{"compound": "HfO2 + 6.25 at.% Sc (cation basis), orthorhombic Pbca, antipolar, with 1.56% of O sites empty to balance the dopant charge", "system": "epitaxially strained to the (001) plane of the polar phase at -1% biaxial strain, in its own lowest-energy orientation, single Hf30Sc2O63 SQS", "method": "r2SCAN+rVV10", "remark": "not checked against measurements", "pseudocubic short-axis length [angstrom]": 4.969, "intermediate axis length of the pseudocubic unit cell [angstrom]": 5.082, "maximum pseudocubic lattice parameter [angstrom]": 5.172}
{"compound": "RhF6(ads) → RhF5(ads) + F(ads) on Rh(111) at a CO precoverage of 7.9 nm⁻²", "system": "surface cell area 1.01 nm²", "method": "r2SCAN+rVV10//rev-vdW-DF2", "remark": "the same calculation in rev-vdW-DF2 missed its lab check on clean surfaces' barriers; the energy of spin polarization is rev-vdW-DF2's; the slab's lower magnetic state isn't used", "barrier height from the adsorbed reactant to the transition state [eV]": 0.66}
{"compound": "the aqueous cleavage of the Ge-Ge bond of GeH-Ge at a corner of a ten-atom cage cut from germanium and capped with H, as on a (111) face (a cluster model of germanium) by OH⁻", "system": "3 further explicit waters, etchant at 1 mol/L, direct path with no adduct", "method": "ωB97M-V/SMD//B3LYP-D4", "remark": "this method missed its lab check", "Gibbs free energy of association of the separated reactants into the reactant complex at 25 °C [kJ mol⁻¹]": 24.8, "ΔG of the intermediate vs. separated reactants (bond broken, new group bound to the center, 25 °C) [kJ mol⁻¹]": 83.7, "ΔG of TS2 vs. separated reactants (H transfer, 25 °C) [kJ mol⁻¹]": 126.4, "free energy of the product complex with respect to the isolated reactants at 25 °C [kJ mol⁻¹]": 49.5}
{"compound": "Si3H8* → SiH3SiH2* + SiH3* step on Si-terminated CoSi2(111) already holding 1.8 PF3* per nm²", "system": "surface cell area 1.12 nm²", "method": "RPBE//rev-vdW-DF2", "remark": "the reactant is unbound in this method, so this means little", "barrier height from the adsorbed reactant to the transition state [eV]": 1.15}
{"compound": "reaction SiH3CH3* → CH3* + SiH3* on Ru/Si-terminated CsCl-type RuSi(110) precovered with 2.1 tmm per nm²", "system": "0.97 nm² cell, tmm: trimethylenemethane", "method": "rev-vdW-DF2", "remark": "the surface itself rearranges", "stretched C-Si bond length in the TS geometry (bond breaking) [angstrom]": 2.33, "ν_imag of the transition state (magnitude, slab frozen) [cm^-1]": 177, "net Bader charge of the adsorbate at the transition state [e]": -0.08, "ZPE difference between transition state and initial state [eV]": -0.05}
{"compound": "4H-SiC", "space_group": "P63mc", "system": "Ge on Si's site next to a vacancy of C, on the hexagonal site of Si and the quasi-cubic site of C, net spin 0 μB at charge 0 and 1 μB at charge -1, in a metastable form at charge -1", "method": "HISS", "ΔQ (0/-1) [amu^½ Å]": 1.99, "max. atomic displacement, 0/-1 [angstrom]": 0.14}
{"compound": "monoclinic HfO2", "system": "complex formed by Cu in an interstitial position and a Mg dopant on a Hf site, charge +2, spin 1/2, about C1 symmetry, nucleus: Hf with 7 O at 2.03 to 2.26 Å, 2.12 Å from the atom with the most spin", "method": "r2SCAN on HSE06 geometries", "Voronoi atomic spin population ρ [electrons]": -0.014}
{"compound": "polar Pca2₁ ZrO2 with cation-site fractions of 3.12% Sc and 3.12% V", "system": "zero stress, one Zr30ScVO64 SQS supercell, coherent switching path through the t-phase", "method": "DFT-PBEsol", "remark": "not checked against measurements", "energy of the polarization-reversed state with respect to the starting state, for a fixed dopant arrangement [meV per formula unit]": -0.6, "½ΔP on switching, c-axis component [μC/cm2]": 50.0}
{"compound": "GaN", "system": "complex formed by a Zn dopant on a Ga site and a F dopant on a N site, charge +1, atom: Zn with 3 N at 1.94 to 1.95 Å and 1 F at 2.43 Å, part of the defect", "method": "PBEsol ΔSCF on r2SCAN geometries", "remark": "such values missed their lab check, which had only other elements", "Zn 2p core-level binding energy shift relative to substitutional Zn on the Ga site in charge state -1 [eV]": 1.50}
{"compound": "rhombohedral Bi2Se3", "system": "Au dopant on a Bi site, chemical potentials referenced to the elemental phases", "method": "r2SCAN+rVV10 with HSE06 band edges", "remark": "not checked against measurements", "formation energy with the Fermi level at midgap [eV]": 1.82, "q minimizing the formation energy E_f(q) at EF = Eg/2 above the VBM [e]": -2}
{"compound": "sigma-5 (310)[001] symmetric tilt grain boundary in fcc Ir with Sn impurity", "system": "solute concentration at the boundary of 1 atom/0.94 nm²", "method": "DFT-r2SCAN", "remark": "only its sign was checked against measurements", "change in ideal work of separation per segregant atom, Rice-Wang thermodynamic model, segregant remaining at its as-fractured site (negative if embrittling) [eV]": -1.34, "W_sep(segregated) − W_sep(clean), as-cleaved solute position [J m⁻²]": -0.23}
{"compound": "bare silicon (001) surface with a 2×1 reconstruction", "system": "band of the Ge-H stretch of GeH3 bonded to Si (the lower in wavenumber of 2 such; one mode per cell) at the reacting site after the step GeH4(g) → GeH3* + H* (at the two atoms of one dimer (bare Si and bare Sn)), cell area 2.4 nm²", "method": "r2SCAN+rVV10", "remark": "not checked against measurements; the product may have lower forms", "IIR per cell (E ⊥ surface) [km/mol]": 7.4}
{"compound": "sapphire (Al2O3)", "system": "Mo dopant on an Al site, charge +1, spin 1, about C1 symmetry, nucleus: O with 3 Al at 1.85 to 2.01 Å and 1 Mo at 1.99 Å, 1.99 Å from the atom with the most spin", "method": "r2SCAN on HSE06 geometries", "e²qQ/h for ¹⁷O [MHz]": 2.02, "Voronoi atomic spin population ρ [electrons]": 0.098}
{"compound": "HfB2", "space_group": "P6/mmm, hexagonal", "system": "AlB2 structure, sheared on the (0001) plane in the [1-100] direction, all other stresses zero", "method": "DFT-r2SCAN", "true shear stress at a shear strain of 21% [GPa]": 41.7}
{"compound": "a-In-Zn-O (cation ratio In:Zn = 1:1)", "system": "Zn atom (bonded to 4 O; 3.84 Å from the defect) at an O vacancy holding one H (charge +1; as H on metal; the missing O was bonded to 1 In and 2 Zn; nearest metals Zn at 1.7 Å, Zn at 1.9 Å, In at 2.2 Å, Zn at 3.3 Å and Zn at 3.5 Å)", "method": "LAK on r2SCAN geometries", "remark": "such values missed their lab check; a learned potential made the glass", "QCC C_Q for Zn-67 [MHz]": 24.2}
{"compound": "monoclinic ZrO2", "system": "complex formed by an Y dopant on a Zr site and a Ti dopant on a Zr site, global-minimum configuration found for each charge state", "method": "DD-r2SCAN", "remark": "not checked against measurements", "lowest eigenvalue of the elastic dipole tensor in charge state -1, with the Fermi level at the VBM (positive for lattice expansion) [eV]": -3.4, "intermediate principal value of the elastic dipole tensor (positive = expansive) for charge state -1, Fermi level at the VBM [eV]": 2.8, "largest eigenvalue of the defect force-dipole tensor at charge -1, with the Fermi level at the valence band edge (positive when the defect expands the lattice) [eV]": 8.2}
{"compound": "amorphous multicomponent oxide with In, Ga and Zn cations in a mole ratio of 2:1:3", "system": "H atom (neighbours Ga at 1.67 Å (which has 3 O), Zn at 1.73 Å (3 O); nearest O at 2.69 and 2.84 Å) at an O vacancy holding one H (charge -1; as H on metal; the missing O was bonded to 1 Ga and 3 Zn; nearest metals Ga at 1.8 Å, Zn at 1.9 Å, Zn at 2.5 Å, Zn at 2.9 Å and Zn at 3.3 Å)", "method": "DFT-r2SCAN", "remark": "such values missed their lab check, which had only other elements; a learned potential made the glass; it may ionize in a larger cell; metals trap two of the electrons, and in HSE06 such forms are almost never as stable as charge +1", "NQCC C_Q for ²H [MHz]": 0.060, "quadrupole asymmetry parameter η": 0.48}
{"compound": "amorphous In-Ga-Zn oxide (In:Ga:Zn = 1:1:2)", "system": "O atom (neighbours Ga at 1.82 Å (which has 4 O), Ga at 1.86 Å (4 O), Zn at 1.98 Å (4 O)), defect-free, quenched sample 8, 1 eV broadening, energy scale calibrated to ZnO's measured peak", "method": "r2SCAN with half a core hole", "remark": "such values missed their lab check; a learned potential made the glass", "photon energy at which the O K-edge absorption cross section first reaches 0.25 Mb [eV]": 532.91, "O K-edge XAS intensity-weighted average energy (IWAE, 528–548 eV) [eV]": 539.02, "energy position E_max of the only O K-edge XAS maximum [eV]": 536.1}
{"compound": "reaction of Ta(CH3)3Cl2 with HI to form Ta(CH3)2Cl2I and CH4 in the gas phase", "method": "ωB97X-D3(BJ)", "Ta-I distance (new bond, first product) [angstrom]": 2.62, "Ta–I Mayer bond order in the first product (new bond)": 1.18, "Hirshfeld charge of Ta in the first product [e]": 0.59, "length of the newly formed H–C bond in the second product [angstrom]": 1.10, "Mayer's bond order for the new hydrogen-carbon bond in the second-listed product": 1.00}
{"compound": "AlN(10-10), with one NH2 on each top Al and one H on each top N", "system": "band of the symmetric N-H stretch of hydrogen-bonded NH2 bonded to Al (one mode per cell) at the reacting site before the step N-H* + N-Hf(NH2)3* → (N)2Hf(NH2)2* + NH3 (earlier: HfCl4 binds at N-H and loses Cl as HCl, then NH3 replaces the grafted group's Cl with NH2, releasing HCl (three times)), 0.9 nm² cell", "method": "DFT-PBEsol", "remark": "another conformer than in r2SCAN+rVV10", "bond length averaged over the stretching bonds [angstrom]": 1.034}
{"compound": "reaction of 5 Mo(CO)6(g) with 6 SiH3Cl(g) to give Mo5Si3(s), 3 SiCl2(g), 30 CO(g) and 9 H2(g)", "method": "ωB97M(2) with measured sublimation enthalpies and rev-vdW-DF2's formation energy of the solid", "remark": "the same calculation in ωB97M-V missed its lab check", "enthalpy change of the reaction at 298 K [eV]": 15.97}
{"compound": "amorphous InGaZnO4 with 6.9 OH per nm²", "system": "band of the O-H stretch of hydrogen-bonded OH bonded to Ga and In (one mode per cell) at the reacting site before the step O-H* + HfCl4 → O-HfCl3* + HCl, 1.2 nm² cell", "method": "DFT-PBEsol", "remark": "such values missed their lab check in r2SCAN+rVV10; one small patch, and a learned potential made the glass", "ν̃_harm [cm^-1]": 3112}
{"compound": "GaAs", "system": "complex formed by an As-site vacancy and a Be dopant on a Ga site, m = 1 μB (q = +1) and 0 μB (q = 0), metastable geometry for q = +1 and 0", "method": "DFT-HSE06", "remark": "one charge is never the lowest (negative U); other motions may carry the capture; one vibration describes it poorly; from an extrapolated curve; such barriers missed their lab check, and real ones can be far lower", "Marcus barrier for electron capture in charge state +1 [eV]": 0.10}
{"compound": "α-quartz SiO2(0001) with 9.7 geminal silanols per nm², following Cl-for-OH substitution at 9.7 per nm²", "system": "1.44 nm² surface cell", "method": "r2SCAN+rVV10", "remark": "a rebuilt layer, which a real surface needn't reach", "broken back-bond count per simulation cell": 2}
{"compound": "rutile SnO2", "space_group": "P42/mnm", "system": "Hg on Sn's site, charge -1, spin 1/2, about C2h symmetry", "method": "r2SCAN on HSE06 geometries", "net unpaired spin on all mercury atoms combined [electrons]": 0.27, "net unpaired spin on all oxygen atoms combined [electrons]": 0.72, "net unpaired spin on all tin atoms combined [electrons]": 0.01}
{"compound": "an isolated pair of neutral Lu and Hg atoms", "system": "lowest electronic state found, spin-unrestricted", "method": "scalar-relativistic ωB97M-V", "remark": "unlike r2SCAN's", "twice the total spin projection (2S_z) at 1 Å": 1}
{"compound": "a-Ga-Zn-O (cation ratio Ga:Zn = 2:1)", "system": "O atom (bonded to 2 Ga and 1 Zn; 2.99 Å from the defect) at an O vacancy holding one H (charge -1; as H on metal; the missing O was bonded to 3 Ga; nearest metals Ga at 1.6 Å, Ga at 1.7 Å, Ga at 2.2 Å, Zn at 3.3 Å and Ga at 3.5 Å)", "method": "HSE06 on r2SCAN geometries", "remark": "such values missed their lab check; a learned potential made the glass; metals trap two of the electrons", "¹⁷O quadrupole coupling C_Q (eQV_zz/h) [MHz]": 4.72}
{"compound": "amorphous Si2N2O terminated with 1.7 NH2, 3.4 OH and 3.4 NH per nm²", "system": "C atom (in C2HF3O2; bonded to 3 F and C) of reacted CF3COOH (inserted into a surface Si-N bond), 0.85 nm⁻² coverage", "method": "r2SCAN on r2SCAN+rVV10 geometries", "remark": "one small patch, and a learned potential made the glass; the surface is metastable, as it has a lower form; other products may be lower", "Bader effective charge of carbon in the ground state [e]": 1.88, "Bader charge on C in the core-hole state, including the charge of the hole [e]": 0.95, "screening electrons gained by the adsorbate with the core hole (Bader count, which overstates charge transfer)": 0.23}
{"compound": "Si–H bond of Si(GeH3)3–H, a SiGe cluster model, cleaved by water with H3PO4 assisting, in water", "system": "with 3 extra water molecules treated explicitly, 1 mol L⁻¹ etchant, direct pathway involving no adduct", "method": "ωB97M-V/C-PCM//B3LYP-D4", "remark": "this method missed its lab check", "Gibbs free energy of association of the separated reactants into the reactant complex at 25 °C [kJ mol⁻¹]": 37.8, "Gibbs energy of activation Δ‡G from separated reactants (silicon–oxygen bond formation, silicon–hydrogen bond cleavage and 4 hydrogen transfers, T = 25 °C) [kJ mol⁻¹]": 159.5, "free energy of the product complex with respect to the isolated reactants at 25 °C [kJ mol⁻¹]": -4.0}
{"compound": "β-Si3N4(0001) with 6.0 NH2 and 6.0 NH per nm²", "system": "reaction N-WCl4* + N2H4 → N-WCl3(NHNH2)* + HCl (co-reactant's ligand exchange; following N-H* + WCl5 → N-WCl4* + HCl; the grafted W is bonded to one N of the surface; one surface proton has also moved), 1.50 nm² cell", "method": "HSE06-D3(BJ)//r2SCAN+rVV10", "remark": "not checked against measurements", "adsorption energy prior to reaction, negative for binding [eV]": -1.01, "energy of reaction between isolated reactants and isolated products [eV]": 0.65, "reaction energy from separated reactants to separated products, best site found [eV]": 0.43, "energy change from separated reactants to products still adsorbed on the surface [eV]": 0.21, "energy cost of desorbing the gaseous product from the surface [eV]": 0.45}
{"compound": "ZrF4 in amorphous form", "system": "reaction ZrBr2* + F* + SiBr4(g) → ZrBr3* + SiFBr3(g) at a top Zr atom (originally bonded to 6 F), 1.39 nm² surface cell", "method": "HSE06-D3(BJ)//r2SCAN+rVV10", "remark": "not checked against measurements; a state may be metastable; one site of one small amorphous model", "reaction energy of ligand uptake [eV]": 0.26}
{"compound": "acidic Si–O hydrolysis (cluster: Si(OSiH3)(OH)2-OH, model for: SiO2, etchant: aq. H3O⁺)", "system": "associative pathway, 3 additional explicit waters, etchant concentration 1 mol/L", "method": "DLPNO-CCSD(T)/CBS//B3LYP-D4 plus ωB97M-V/SMD solvation", "remark": "this method missed its lab check; probably too high, as the hydronium must stay beside the bond", "Gibbs free energy of association of the separated reactants into the reactant complex at 25 °C [kJ mol⁻¹]": 30.6, "ΔG‡(TS1) vs. separated reactants (Si–O formation + H transfer, 25 °C) [kJ mol⁻¹]": 76.9, "ΔG(INT) vs. separated reactants (adduct, 25 °C) [kJ mol⁻¹]": 63.9, "free energy of the second transition state (Si–O bond breaking and hydrogen transfer) with respect to the isolated reactants at 25 °C [kJ mol⁻¹]": 76.6, "free energy of the product complex with respect to the isolated reactants at 25 °C [kJ mol⁻¹]": 31.9}